Simulation summary

| compound | system | functional | remark | vacuum level step across the film (positive-polarization side minus negative-polarization side) [eV] |
|---|---|---|---|---|
| a free-standing (111) film of 5 cation layers cut from polar orthorhombic (Pca21) ZrO2 | polar axis c, at +1.5% biaxial strain, with 1 × (OH⁻ added on the positive face and H⁺ added on the negative face) per 47 Å² cell | PBEsol on r2SCAN+rVV10 geometries | not checked against measurements; sensitive to the arrangement of H | 0.48 |
| vacuum-separated Hf₀.₅Zr₀.₅O₂ (100) slab containing 6 cation planes and constructed from the non-centrosymmetric orthorhombic structure (space group Pca2_1) | polar axis [001], Hf planes alternating with Zr planes, NH-for-O substitution at a coverage of 1 per 26 Å² on each surface | r2SCAN on r2SCAN+rVV10 geometries | not checked against measurements; sensitive to the arrangement of H | -0.21 |
| vacuum-separated HfO₂ (001) slab containing 6 cation planes and constructed from the non-centrosymmetric orthorhombic structure (space group Pca2_1) | P ∥ c, 1 H₂O(ads) per face and 1 H⁺ transferred (+ face → − face) per 26 Å² cell | LDA on r2SCAN+rVV10 geometries | not checked against measurements; sensitive to the arrangement of H | 1.30 |